Simulation summary

[transition-state theory on optB88-vdW//r2SCAN+rVV10] bare C54 TiSi2(001) surface, reaction MoCl5 → MoCl4* + Cl* at a full inhibitor layer of bis(dimethylamino)dimethylsilane (bound by SiMe2(NMe2)2 → SiC4H12N* + C2H6N*; 1.3 per nm²), less one molecule per cell,, 1.57 nm² cell, gas at 10 Pa (remark: not checked against measurements; its electronic state is in doubt; the slab has a lower form; with estimated vibrations): Arrhenius activation energy of the reaction from the adsorbed state (400 °C) = 0.13 eV, log10 of the rate constant of the reaction from the adsorbed state in s⁻¹ (400 °C) = 12.2, log10 of the reverse rate constant in s⁻¹ (400 °C) = 9.1, log10 of the forward rate per site in s⁻¹, ignoring the reverse reaction (400 °C) = 4.1
[transition-state theory on optB88-vdW//r2SCAN+rVV10] clean Mo(110) surface, reaction Si(OH)(OtBu)3 → Si(OtBu)3* + OH* (Si(OH)(OtBu)3 = tris(tert-butoxy)(hydroxy)silane) at a full inhibitor layer of (dimethylamino)trimethylsilane (bound by SiMe3(NMe2) → SiC5H14N* + ½ H2; 2.0 per nm²), 1.54 nm² cell, gas at 10 Pa (remark: not checked against measurements; from a constrained structure, not a true saddle; the inhibitors move aside, over an unknown barrier; with estimated vibrations): Arrhenius activation energy of the reaction from the adsorbed state (250 °C) = 1.58 eV, log10 of the rate constant of the reaction from the adsorbed state in s⁻¹ (250 °C) = -3.0, log10 of the reaction probability per collision (250 °C) = -14.3
[transition-state theory on r2SCAN+rVV10] clean (100) surface of TiN, reaction Ru(tmm)(CO)3 → Ru(tmm)(CO)2* + CO* (Ru(tmm)(CO)3 = tricarbonyl(trimethylenemethane)ruthenium) at a full inhibitor layer of diethyl sulfide (bound by Et2S → C2H5S* + C2H5*; 2.2 per nm²), less one molecule per cell,, 1.78 nm² cell, gas at 10 Pa (remark: not checked against measurements; from a constrained structure, not a true saddle; with estimated vibrations): Arrhenius activation energy of the reaction from the adsorbed state (250 °C) = 0.48 eV, log10 of the prefactor of the reaction from the adsorbed state in s⁻¹ (250 °C) = 13.1, log10 of the rate constant of the reaction from the adsorbed state in s⁻¹ (250 °C) = 8.5, log10 of the reverse rate constant in s⁻¹ (250 °C) = 8.4, log10 of the forward rate per site in s⁻¹, ignoring the reverse reaction (250 °C) = 3.9
[transition-state theory on HSE06-D3(BJ)//r2SCAN+rVV10] aminated monoclinic HfO2(001), with 3.8 bridging NH2 and 3.8 bridging OH per nm², reaction O-H* + HfCl4 → O-HfCl3* + HCl, 1.06 nm² cell, gas at 10 Pa (remark: r2SCAN+rVV10 missed its lab check on sticking probabilities; the slab has a lower form): Arrhenius activation energy of the reaction from the adsorbed state (250 °C) = 1.07 eV, log10 of the rate constant of the reaction from the adsorbed state in s⁻¹ (250 °C) = 2.4, log10 of the reverse rate constant in s⁻¹ (250 °C) = 2.1, log10 of the reaction probability per collision (250 °C) = 0.0
[transition-state theory on r2SCAN+rVV10] bare β-Mo2N(001), reaction HfCl4 → HfCl3* + Cl*, 1.44 nm² cell, gas at 10 Pa (remark: this method missed its lab check on sticking probabilities; r2SCAN+rVV10's magnetism here may be an artefact; the slab has a lower form): Arrhenius activation energy of the reaction from the adsorbed state (250 °C) = 0.87 eV, log10 of the prefactor of the reaction from the adsorbed state in s⁻¹ (250 °C) = 13.4, log10 of the rate constant of the reaction from the adsorbed state in s⁻¹ (250 °C) = 5.0, log10 of the forward rate per site in s⁻¹, ignoring the reverse reaction (250 °C) = 4.1
[transition-state theory on r2SCAN+rVV10] amorphous Al2O3 surface bearing 7.2 OH groups per nm², reaction O-H* + ZnEt2 → O-ZnEt* + C2H6 (ZnEt2 = diethylzinc) at a full inhibitor layer of aniline (bound by aniline + OH* → C6H6N* + H2O; 4.5 per nm²), 1.11 nm² cell, gas at 10 Pa (remark: not checked against measurements; one patch of a glass that a learned potential made; the slab has a lower form; with estimated vibrations): Arrhenius activation energy of the reaction from the adsorbed state (250 °C) = 1.75 eV, log10 of the prefactor of the reaction from the adsorbed state in s⁻¹ (250 °C) = 11.7, log10 of the rate constant of the reaction from the adsorbed state in s⁻¹ (250 °C) = -5.2, log10 of the reverse rate constant in s⁻¹ (250 °C) = -11.5, log10 of the reaction probability per collision (250 °C) = -18.4
[transition-state theory on r2SCAN+rVV10] amorphous InGaZnO4 surface bearing 6.9 OH groups per nm², reaction O-H* + Ru(tmm)(CO)3 → O-Ru(CO)3(tmm·H)* (Ru(tmm)(CO)3 = tricarbonyl(trimethylenemethane)ruthenium) at a full inhibitor layer of aniline (bound by aniline + OH* → C6H6N* + H2O; 4.3 per nm²), less one molecule per cell,, 1.16 nm² cell, gas at 10 Pa (remark: not checked against measurements; one patch of a glass that a learned potential made; the slab has a lower form; with estimated vibrations): Arrhenius activation energy of the reaction from the adsorbed state (250 °C) = 2.06 eV, log10 of the prefactor of the reaction from the adsorbed state in s⁻¹ (250 °C) = 12.9, log10 of the rate constant of the reaction from the adsorbed state in s⁻¹ (250 °C) = -7.0, log10 of the forward rate per site in s⁻¹, ignoring the reverse reaction (250 °C) = -14.7
[transition-state theory on rev-vdW-DF2//r2SCAN+rVV10] clean Ru(0001) surface, reaction HfCl4 → HfCl4* (between the inhibitors) at a full inhibitor layer of ethanol (bound by EtOH → C2H5O* + ½ H2; 5.7 per nm²), 1.57 nm² cell, gas at 10 Pa (remark: not checked against measurements; from a constrained structure, not a true saddle; the inhibitors move aside, over an unknown barrier; the top may be a constrained point on the way into the layer; with estimated vibrations): Arrhenius activation energy of the reaction from the adsorbed state (250 °C) = 0.32 eV, log10 of the rate constant of the reaction from the adsorbed state in s⁻¹ (250 °C) = 9.0
[transition-state theory on r2SCAN+rVV10] clean W(110) surface, reaction HfCl4 → HfCl3* + Cl* at a full inhibitor layer of 1-octanethiol (bound by OctSH → C8H17S* + ½ H2; 6.1 per nm²), less one molecule per cell,, 1.48 nm² cell, gas at 10 Pa (remark: not checked against measurements; from a constrained structure, not a true saddle; the inhibitors move aside, over an unknown barrier; the top may be a constrained point on the way into the layer; with estimated vibrations): Arrhenius activation energy of the reaction from the adsorbed state (250 °C) = 1.18 eV, log10 of the prefactor of the reaction from the adsorbed state in s⁻¹ (250 °C) = 12.1, log10 of the rate constant of the reaction from the adsorbed state in s⁻¹ (250 °C) = 0.7, log10 of the reverse rate constant in s⁻¹ (250 °C) = 0.5, log10 of the forward rate per site in s⁻¹, ignoring the reverse reaction (250 °C) = -9.5
[transition-state theory on HSE06-D3(BJ)//r2SCAN+rVV10] Cl-terminated α-cristobalite SiO2(101) (4.9 Cl/nm²), reaction MoCl5 → MoCl4(Cl)* + Cl* (in which the surface's Si-Cl bond parts, with what it took from the surface in brackets), 1.63 nm² cell, gas at 10 Pa (remark: r2SCAN+rVV10 missed its lab check on sticking probabilities): Arrhenius activation energy of the reaction from the adsorbed state (250 °C) = 1.45 eV, log10 of the rate constant of the reaction from the adsorbed state in s⁻¹ (250 °C) = -2.3, log10 of the reverse rate constant in s⁻¹ (250 °C) = -2.5, log10 of the forward rate per site in s⁻¹, ignoring the reverse reaction (250 °C) = -11.0
[transition-state theory on HSE06-D3(BJ)//r2SCAN+rVV10] amorphous MoO3 with 4.1 OH per nm² (a model of molybdenum's native oxide), carrying the product of Ru(cymene)(chd) → Ru(cymene)* + chd, reaction Ru(cymene)* + H2 → RuH(cymene)* + H* (with that H on an atom that held the fragment), 1.46 nm² cell, gas at 10 Pa (remark: not checked against measurements; a lower path may exist; from a constrained structure, not a true saddle; includes a rearrangement of the surface; one patch of a glass that a learned potential made; the precursor's own reaction is doubtful; with estimated vibrations): Arrhenius activation energy of the reaction from the adsorbed state (250 °C) = 0.22 eV, log10 of the rate constant of the reaction from the adsorbed state in s⁻¹ (250 °C) = 12.0, log10 of the forward rate per site in s⁻¹, ignoring the reverse reaction (250 °C) = 5.2
[transition-state theory on optB88-vdW//r2SCAN+rVV10] Co(0001), with a full layer of H in fcc hollows, reaction MoCl5 → MoCl4* + Cl*, 0.84 nm² cell, gas at 10 Pa (remark: r2SCAN+rVV10 missed its lab check on sticking probabilities; a structure isn't fully relaxed; another reaction may be faster; the adsorbed molecule has a nearly broken bond; the saddle may be that of another motion): Arrhenius activation energy of the reaction from the adsorbed state (250 °C) = 0.50 eV, log10 of the rate constant of the reaction from the adsorbed state in s⁻¹ (250 °C) = 8.6, log10 of the forward rate per site in s⁻¹, ignoring the reverse reaction (250 °C) = -0.7